DFT results

Within r2SCAN+rVV10 with HSE06 band edges, the point defect Cu_W in 2H-tungsten diselenide (space group P6₃/mmc) (remark: such peaks were too low in GaN; this method missed its lab check on levels) is found to have an emission maximum assuming radiative electron capture by a center of charge 0 of 0.82 eV. Within r2SCAN+rVV10 with HSE06 band edges, the point defect Hᵢ in 2H-molybdenum diselenide (space group P6₃/mmc) (remark: such peaks were too low in GaN; not checked against measurements) is found to have a PL band maximum ħω_max for radiative capture of a VBM hole in charge state 0 of 0.92 eV. The point defect La_Sn in rutile tin dioxide (space group P4₂/mnm) was studied in r2SCAN with HSE06 band edges + a polaron self-interaction correction (remark: such peaks were too low in GaN; this method missed its lab check on levels), where its emission maximum assuming radiative electron capture by a center of charge 0 equals 0.82 eV. Within r2SCAN with HSE06 band edges, the point defect Moᵢ in wurtzite beryllium oxide (remark: a lower state may be missing; an unsure finite-size correction; such peaks were too low in GaN) is found to have an emission maximum assuming radiative electron capture by a center of charge +2 of 3.68 eV. The point defect Niᵢ in orthorhombic GeAsSe (space group Pnna) was studied in r2SCAN+rVV10 with HSE06 band edges (remark: a lower state may be missing; such peaks were too low in GaN), where its emission maximum assuming radiative electron capture by a center of charge +1 equals 1.09 eV. Within r2SCAN with HSE06 band edges, the point defect Tiᵢ in alpha-aluminum fluoride (space group R3̄c) (remark: a lower state may be missing; an unsure finite-size correction; such peaks were too low in GaN) is found to have an emission maximum assuming radiative electron capture by a center of charge +3 of 5.33 eV. The point defect W_Ga in monoclinic GaAl₇N₈ (space group Cm) (chemically ordered alloy) was studied in r2SCAN with HSE06 band edges (remark: such peaks were too low in GaN), where its emission maximum assuming radiative electron capture by a center of charge +2 equals 2.29 eV. Within r2SCAN with HSE06 band edges, the point defect C_O in rhombohedral barium titanate (space group R3m) (remark: such peaks were too low in GaN) is found to have a PL band maximum ħω_max for radiative capture of a VBM hole in charge state 0 of 0.79 eV.